DFT-r2SCAN gives Ge substituting for I (GeI) (site 2 of 2) in a sheet of LiInI4O12 (site fraction 1/8) (remark: doubtful) an electron affinity of 6.34 eV.
DFT-PBEsol gives BaH2TeO2F4(100) surface (Pmn21, no. 31) (slab thickness = 16.4 Å) an electron affinity of 2.30 eV.
DFT-PBEsol gives In2GaAsSb2(100) surface (I-4m2, no. 119) (slab thickness = 4.4 Å) an electron affinity of 3.96 eV.
DFT-HSE06 predicts that MgCd2Hg2Te5(010) surface (Imm2, no. 44) (slab thickness = 4.6 Å) has an electron affinity of 3.45 eV.
DFT-PBEsol gives LiInSe2(11-20) surface (R-3m, no. 166) (slab thickness = 11.7 Å) an electron affinity of 4.22 eV.
DFT-r2SCAN gives LuSeO3Cl(010) surface (Pnma, no. 62) (slab thickness = 10.2 Å) an electron affinity of 2.93 eV.
HSE06+D3 gives a sheet of LuSbI6 (C2) (1 layer) an electron affinity of 3.29 eV.
DFT-r2SCAN gives Cu2GeS3(110) surface (Cmc21, no. 36) (slab thickness = 11.1 Å) an electron affinity of 4.24 eV.
revTPSS predicts that CaB2C2(100) surface (I4/mcm, no. 140) (slab thickness = 8.0 Å) has an electron affinity of 3.33 eV.
GAM predicts that a neutral Se vacancy (next to 2 Ge and 1 Sn) in a sheet of Ge6SnSe8 (30-atom cell) has an electron affinity of 4.22 eV.
vdW-DF3-opt2 gives GaAl4AsSb4(100) surface (Imm2, no. 44) (slab thickness = 8.6 Å) an electron affinity of 4.23 eV.
WC gives CsAsF4(100) surface (C2, no. 5) (slab thickness = 11.4 Å) an electron affinity of 2.35 eV.
DFT-HSE06 predicts that SrHOI(11-20) surface (P63mc, no. 186) (slab thickness = 8.4 Å) has an electron affinity of 1.75 eV.
HSEsol gives LiNbO3-type MgSnO3(11-20) surface (slab thickness = 5.3 Å) an electron affinity of 4.52 eV.
DFT-PBEsol gives the (010) surface of CsBeBr3 (Cmc21) (7.1 Å film) an electron affinity of 1.58 eV.
HSE03 predicts that CsSbF4(100) surface (C2, no. 5) (slab thickness = 3.8 Å) has an electron affinity of 2.05 eV.
HLE16 gives Si(010) surface (P21/m, no. 11) (d_slab = 7.7 Å, hydrogen termination) an electron affinity of 3.94 eV.
DFT-HSE06 gives Li2O(001) surface (Pnma, no. 62) (slab thickness = 14.6 Å) an electron affinity of 0.84 eV.
AM05 predicts that the (110) surface of K2NaCrH6 (Fm-3m) (11.4 Å film) has an electron affinity of 2.27 eV.
HLE17 predicts that In2HfCl2Br4(001) surface (C2/m, no. 12) (slab thickness = 11.9 Å) has an electron affinity of 4.94 eV.
vdW-DF-C09 predicts that Rb2PdF3Br(110) surface (Amm2, no. 38) (slab thickness = 3.6 Å) (remark: doubtful: the cells may differ in a second way, such as a distortion that only some of them made, so their differences needn't come from the stated change) has an electron affinity of 3.02 eV.
DFT-HSE06 predicts that Ba2MgAl2As4(010) surface (C2/m, no. 12) (slab thickness = 4.0 Å) has an electron affinity of 2.08 eV.
DFT-PBEsol predicts that CaCu4P2(001) surface (P42/mnm, no. 136) (slab thickness = 3.7 Å) has an electron affinity of 3.77 eV.
DFT-HSE06 predicts that the (11-20) surface of BaCaAu2As2 (P-3m1) (4.5 Å film) has an electron affinity of 2.70 eV.
SCAN+rVV10 gives the (11-20) surface of CaBi2O6 (P-31m) (5.5 Å film) an electron affinity of 6.25 eV.
vdW-DF3-opt2 gives the (010) surface of CdHgS2 (Pmc21) (14.3 Å film) an electron affinity of 5.31 eV.
DFT-PBEsol gives FrZnAs(11-20) surface (P-6m2, no. 187) (slab thickness = 6.4 Å) an electron affinity of 2.62 eV.
DFT-HSE06 gives BaCuAs(001) surface (P213, no. 198) (slab thickness = 6.6 Å) an electron affinity of 1.83 eV.
DFT-PBEsol predicts that the (110) surface of Fr2Se3 (Cmc21) (6.5 Å film) has an electron affinity of 2.50 eV.
DFT (LDA) predicts that Ca2GeS4(010) surface (Fddd, no. 70) (slab thickness = 12.1 Å) has an electron affinity of 4.16 eV.
HSE06+D3 gives a two-dimensional (2D) nanosheet of CaS2O6 (R3, no. 146) (1 layer thick) an electron affinity of 1.81 eV.
BLYP predicts that Br substituting for I (BrI) (site 2 of 2) in a sheet of Bi2SSeI2 (site fraction 1/12) (remark: doubtful) has an electron affinity of 4.15 eV.